Simulation summary

compound	space group	system	method	remark	result
V4WCr	P4/mmm	-	HSE	-	D(E) averaged from about 0.2 eV below to about 0.2 eV above E_F 0.976 states/eV per atom
Nb6RuAlC4	P-6m2	-	rev-vdW-DF2	doubtful: it includes the strain energy of another functional's geometry	formation enthalpy -0.6 eV/atom
ordered CdSe0.25Te0.75	Amm2	-	r²SCAN	-	wavenumber of the lowest-lying optical phonon at the Brillouin zone centre (negative if imaginary) 28.63 1/cm; average κ_L at 300 K 4.474 W m-1 K-1; directionally averaged lattice thermal conductivity at 300 K without isotope scattering 4.532 W m-1 K-1
Rh3Zr	Pm-3m	on the lattice of TiRh3	GGA-PBEsol	-	D(E) averaged from about 0.2 eV below to about 0.2 eV above E_F 0.782 states/eV per atom; average v_F 4.881 10⁵ m/s; direction-averaged ω_p 6.629 eV; direction-averaged ρλ 6.659 10⁻¹⁶ Ω m²
SnIn2Te	I-42d	-	HSE	-	calculated smallest direct gap 0.249 eV
Zn2SnRb2Te4	C2/m	-	HSEsol	-	calculated smallest direct gap 1.353 eV
ordered In0.25Al0.75P0.25Sb0.75	R3m	-1% uniaxial strain along [11-20]	HSE	without LO-TO splitting	highest Γ-point phonon frequency 427 1/cm
Ga2InZn3Pd3Rh3	Cmm2	-	GGA-PBEsol	without LO-TO splitting	highest Γ-point phonon frequency 238 1/cm
AlGaTa2O8	Cm	-	GGA-PBEsol	-	B_0 191 GPa
SrO2	C2/c	-2.25% biaxial strain in the (001) plane, other dimensions held	PET-OMat-S (machine-learned potential)	-	total energy per atom referenced to zero strain 8.671 meV per atom; mean in-plane stress σ_∥ (positive = tensile) -4.149 GPa
TiSnS2Se2	C2	-	GGA-PBEsol	-	average volume per atom 27 Å^3/atom
ordered In1.5Ga0.5NSb	C2/m	-	PET-OMat-S (machine-learned potential)	-	wavenumber of the lowest-lying optical phonon at the Brillouin zone centre (negative if imaginary) -103.7 1/cm
In6PSb3As2	C2	-	AM05	doubtful: it includes the strain energy of another functional's geometry	alloy formation enthalpy from the C222 parent compounds In6PAs5 and In6PSb5 7.837 meV per atom
Ru4LaCaP4	Cmmm	-	HSE12s	-	calculated VBM–CBM gap 0.0 eV
ordered CuZn0.5Cd0.5VO4	C2/m	-	DFT-LDA	doubtful	direction-averaged hole mass m_h (harmonic mean) 2.539 m_e
In4NAs3	P3m1	-	GFN1-xTB (tight binding)	-	average volume per atom 25 Å^3/atom
ordered ZnS0.25Se0.5Te0.25	R3m	-	SevenNet-l3i5 (machine-learned potential)	doubtful: this method may have relaxed the cell to another structure than the given one; without LO-TO splitting	highest Γ-point phonon frequency 222 1/cm
BaCu2O2	I41/amd	at 3 GPa	B3LYP	-	calculated smallest direct gap 3.213 eV
Ir2CdGe2	I4/mmm	-	DFT-LDA	-	average volume per atom 17 Å^3/atom
AlIn2Sc3N6	Amm2	-	GGA-PBEsol	doubtful	direction-averaged hole mass m_h (harmonic mean) 0.579 m_e
TiPt2Ni	I4/mmm	-	TPSS	-	D(E) averaged from about 0.2 eV below to about 0.2 eV above E_F 0.674 states/eV per atom; average v_F 3.087 10⁵ m/s
HfMgF6	Fm-3m	-	r²SCAN	-	formation enthalpy -4.0 eV/atom
V2Ba3O8	R-3m	-1.5% uniaxial strain along [1-100]	r²SCAN	without LO-TO splitting	highest Γ-point phonon frequency 872 1/cm
MoTa5	P-3m1	-	r²SCAN+SOC	-	D(E) averaged from about 0.2 eV below to about 0.2 eV above E_F 1.102 states/eV per atom
NbNS	Immm	-	PET-MAD-S 1.6 (machine-learned potential)	-	formation enthalpy -0.9 eV/atom
MgNa2SiTe4	I-4	-	rMGGAC	-	calculated VBM–CBM gap 2.2 eV
BiTlNa2Br6	R3	-	r²SCAN	-	calculated density 4.568 g/cc; average nearest-neighbor distance 2.931 Å; lattice parameter along the a axis 7.568 Å; lattice constant c 20.64 Å; avg. distance from Br to its 4 NNs 3.046 Å
CuIn2Au2Sb	R3m	-	r²SCAN	-	average volume per atom 22 Å^3/atom
HfSr2Se4	I4/mmm	-	GGA-PBEsol	-	wavenumber of the lowest-lying optical phonon at the Brillouin zone centre (negative if imaginary) -50.39 1/cm
AlGa2N3	P3m1	+3% uniaxial strain along [0001]	rVV10	-	total energy per atom referenced to zero strain 11.04 meV per atom; uniaxial tensile stress (negative in compression) 10.22 GPa
ordered ZnGe0.5Si0.5Sb2	I-4	-	r²SCAN	-	calculated density 5.334 g/cc; average nearest-neighbor distance 2.614 Å; lattice parameter along the a axis 6.091 Å; lattice constant c 12.06 Å; avg. distance from Sb to its 4 NNs 2.629 Å
TaTl2AgO4	Cm	-	r²SCAN	-	conduction-band effective mass 0.65 m_e